## I2 adsorbed on bare Cu(111), coverage 1.14 per nm², reacted: split into 2 × I (on Cu), 1 I-I bond opened
rev-vdW-DF2 results
shortest bond from adsorbate I to surface Cu: 2.68 Å